DFT results

| crystal | functional | remark | thermodynamic energy threshold E_thr at 0 K [eV] |
|---|---|---|---|
| electron-impact fragmentation of Ru(CO)(N2) gas into the anion Ru(N2)⁻ and the cation CO⁺ | CCSD(T)//ωB97X-D3(BJ) | not checked against measurements | 15.11 |